| Compound | Space group | Method | θ_D from elastic constants [K] |
|---|---|---|---|
| Al4As3P | Amm2 | PET-OMAD-S (machine-learned potential) | 390.2 |
| CGaNSi | P3m1 | r2SCAN meta-GGA | 841.7 |
| H8Hf3Zr | I4/mmm | PET-OMAD-S (machine-learned potential) | 274.6 |
| InN4Sc2Y | Cmmm | DFT (PBEsol) | 642.8 |